Q: What does G0W0 from r²SCAN give for trigonal Sc2AgKO4 (space group P-3m1) (start: r²SCAN)?
A: The lowest direct r2SCAN+G0W0 bandgap is 4.73 eV and the minimum direct gap minus fundamental gap from G0W0 on top of r2SCAN is 0.23 eV.

Task: estimate the G0W0 from r²SCAN result for tetragonal GaInCdTe4 (space group I-4) (start: r²SCAN).
Answer: lowest direct r2SCAN+G0W0 bandgap 1.56 eV and minimum direct gap minus fundamental gap from G0W0 on top of r2SCAN 0.00 eV